{"formula": "exchange reaction HfF4(g) + AlH(CH3)2(g) → HfHF3(g) + Al(CH3)2F(g)", "xc": "PBE0-D3(BJ)//ωB97X-D3(BJ)", "remark": "not checked against measurements", "reaction enthalpy at 298 K [kJ/mol]": 20.3}